Calculated properties

Compound, Space group, Case, Functional, Remark, Core-level P 2p binding-energy shift (relative to the perfect crystal) [eV]
zinc-blende GaP, F-43m, "Cd on Ga's site next to a vacancy of P, charge 0, atom: P with 3 Ga at 2.33 to 2.36 Å and 1 Cd at 2.65 Å, 2.6 Å from the defect", PBEsol ΔSCF on r2SCAN geometries, "such values missed their lab check, which had only other elements; one k-point can split like atoms by about 0.3 eV", -0.45